DFT results

Crystal	Symmetry	System	Functional	Remark	p-projected spin magnetization within the atom's PAW sphere [electrons]
m-HfO2	-	defect pair of Zr replacing Hf and an O interstitial (Zr_Hf–O_i), charge -1, spin 1/2, about C1 symmetry, nucleus: O with 3 Hf at 2.05 to 2.10 Å, 4.44 Å from the atom with the most spin	DFT-HSE06	this charge is never the stable one	0.014
wurtzite AlN	P63mc	Co replacing Al (Co_Al), charge -1, spin 3/2, about C3v symmetry, nucleus: N with 3 Al at 1.84 to 1.86 Å and 1 Co at 2.02 Å, 2.02 Å from the atom with the most spin, mean of 3 alike	DFT-HSE06	-	0.031
α-Al2O3	R-3c	Mg on Al's site next to Y on Al's site, charge +1, spin 1, about C1 symmetry, nucleus: O with 2 Al at 1.91 to 1.93 Å, 1 Mg at 2.00 Å, 1 Y at 2.12 Å and 1 O at 2.16 Å, 2.62 Å from the atom with the most spin	DFT-HSE06	-	0.274